First-principles data

Within HISS, hydrogen interstitial near the heterointerface of an amorphous HfO₂ film on amorphous In₃GaZn₂O₈ (within amorphous In₃GaZn₂O₈, 3.0 Å off interface 1, attached to 1 O in charge state q = +1, to 1 Ga and 1 In in charge state q = -1) (remark: one site in one model; shallow levels aren't counted) is found to have a stable charge across the gap of amorphous In3GaZn2O8 of 1 e. Within r2SCAN, O-deficient site (V_O) with added F close to the a-Al₂O₃/a-In₃GaZn₂O₈ interface (in the amorphous Al₂O₃, 5.2 Å away from interface 1) (remark: one site in one model; shallow levels aren't counted) is found to have a stable charge across the gap of amorphous In3GaZn2O8 of 1 e.